Calculated properties

[PBEsol] CsRb2Bi intermetallic (Fm-3m, No. 225) (remark: without LO-TO splitting): highest zone-center phonon frequency = 71 cm⁻¹
[r2SCAN] Au2HgSiS3Se (Cm) (remark: without LO-TO splitting): highest zone-center phonon frequency = 503 cm⁻¹
[HSE06] VRu2Zn intermetallic (P4/mmm, No. 123) (remark: without LO-TO splitting): highest zone-center phonon frequency = 299 cm⁻¹
[r2SCAN] Cs2Al2P2S (C2/m, No. 12), +2% (001) biaxial strain (remark: without LO-TO splitting): highest zone-center phonon frequency = 419 cm⁻¹